{"compound": "Ti(N(CH3)2)4 adsorbed on Si-terminated C54-TiSi2(111) precovered with 8.8 Cl per nm²", "system": "1.82 nm² cell", "method": "rev-vdW-DF2", "remark": "the surface itself rearranges; an adsorbed state may be short-lived; only a state on top of the layer, and a chemisorbed one may have been missed; may include a further rebuilding of the surface", "maximum Ti–N bond distance in the adsorbate [Å]": 1.97, "C–N bond length in the adsorbate [Å]": 1.45}